{"formula": "tetragonal NaRbS", "sg": "P4/nmm", "xc": "PBEsol+D3(BJ)", "calculated VBM–CBM gap [eV]": 2.59}
{"formula": "AgCu", "sg": "P4/mmm", "xc": "N12", "remark": "without LO-TO splitting", "maximum zone-center phonon frequency (no LO-TO splitting) [cm⁻¹]": 196}
{"formula": "GaAl3P2As2", "sg": "Pmm2", "case": "at 1.5 GPa", "xc": "GGA-PBEsol", "wavenumber of the lowest-lying optical phonon at the Brillouin zone centre (negative if imaginary) [cm⁻¹]": 74.92, "average lattice thermal conductivity at 300 K [W m-1 K-1]": 32.04, "isotropic average of the lattice thermal conductivity tensor at 300 K in the absence of isotopic disorder [W m-1 K-1]": 32.34}
{"formula": "CsK3NaH5", "sg": "Cm", "xc": "GGA-PBEsol", "mean electronic dielectric constant ε∞": 3.067, "polarization-averaged long-wavelength refractive index": 1.751}
{"formula": "tetragonal NbMo2Sb", "sg": "P42/mmc", "xc": "GGA-PBEsol", "remark": "without LO-TO splitting", "maximum zone-center phonon frequency (no LO-TO splitting) [cm⁻¹]": 299}
{"formula": "cubic HgBaKSb", "sg": "F-43m", "xc": "HSE", "calculated lowest direct band-gap energy E_dir [eV]": 1.650}
{"formula": "HfTiNbGe", "sg": "P4mm", "case": "on the lattice of HfTiNbSn", "xc": "r²SCAN", "remark": "without LO-TO splitting", "maximum zone-center phonon frequency (no LO-TO splitting) [cm⁻¹]": 221}
{"formula": "MgHfPd2", "sg": "Cmmm", "xc": "HISS", "calculated VBM–CBM gap [eV]": 0.00}
{"formula": "K3RbSn2As4", "sg": "Cm", "xc": "HSE", "average volume per atom [Å^3/atom]": 35.0}
{"formula": "tetragonal MgLiKTe2", "sg": "I-4m2", "xc": "HSE", "formation energy [eV atom⁻¹]": -1.17}
{"formula": "Hg3S2Se", "sg": "P-4m2", "xc": "r²SCAN", "remark": "without LO-TO splitting", "maximum zone-center phonon frequency (no LO-TO splitting) [cm⁻¹]": 261}
{"formula": "monoclinic ordered Sc2Se0.5S2.5", "sg": "Pm", "xc": "r²SCAN", "remark": "doubtful", "effective mass of electrons [m0]": 0.90}
{"formula": "Sr2PdAuN", "sg": "P4/mmm", "xc": "PET-MAD-S 1.6 (machine-learned potential)", "remark": "without LO-TO splitting", "maximum zone-center phonon frequency (no LO-TO splitting) [cm⁻¹]": 675}
{"formula": "In3AlP4", "sg": "R3m", "xc": "MACE-MPA-0 (machine-learned potential)", "average volume per atom [Å^3/atom]": 25.1}
{"formula": "monoclinic AlZnCu4", "sg": "C2/m", "case": "under biaxial strain of +1.5% in the (100) plane", "xc": "r²SCAN", "remark": "doubtful: it relaxed to a cell whose proportions differ from the given one's by over 8%", "average volume per atom [Å^3/atom]": 12.4}
{"formula": "cubic SnAgLaSr", "sg": "F-43m", "xc": "WC", "density of states within about 0.2 eV of the Fermi energy [states/eV per atom]": 0.519, "Fermi-surface average of vF [10⁵ m/s]": 3.234}
{"formula": "Hf2WNi", "sg": "P4/mmm", "case": "on the lattice of Ti2WNi", "xc": "HSEsol", "remark": "without LO-TO splitting", "maximum zone-center phonon frequency (no LO-TO splitting) [cm⁻¹]": 228}
{"formula": "Sc3Ir2Tl", "sg": "P4/mmm", "xc": "r2SCAN+SOC", "density of states within about 0.4 eV of the Fermi energy [states/eV per atom]": 0.411}
{"formula": "monoclinic Sn2PbTe2Se", "sg": "C2", "xc": "LDA", "remark": "doubtful: the cells may differ in a second way, such as a distortion that only some of them made, so their differences needn't come from the stated change", "calculated VBM–CBM gap [eV]": 0.00}
{"formula": "orthorhombic CrHf2N", "sg": "Immm", "xc": "GGA-PBEsol", "ρ [g cm⁻³]": 11.88, "average distance from each atom to its closest neighbor [Å]": 2.031, "lattice parameter a [Å]": 3.228, "lattice parameter b [Å]": 3.676, "unit-cell edge length c [Å]": 9.969, "mean distance between the chromium site and the 2 closest atoms [Å]": 1.838}
{"formula": "monoclinic CoFe2Pt6Zr3", "sg": "C2/m", "xc": "GGA-PBEsol", "wavenumber of the lowest-lying optical phonon at the Brillouin zone centre (negative if imaginary) [cm⁻¹]": 81.63}
{"formula": "orthorhombic InSc3Hf5", "sg": "Fmm2", "xc": "HSE", "density of states within about 0.4 eV of the Fermi energy [states/eV per atom]": 0.948, "enthalpy of mixing ΔH_mix from the I4/mmm end members Sc8In and Hf8In [meV/atom]": 47.80}
{"formula": "Sc3CuAl3Ge2", "sg": "P-62m", "xc": "AM05", "formation energy [eV atom⁻¹]": -0.66}
{"formula": "AgCuSc2Se4", "sg": "I-42m", "case": "+0.75% uniaxial strain along [001]", "xc": "r²SCAN", "strain energy [meV/atom]": 0.100, "uniaxial stress (tension positive) [GPa]": 0.166}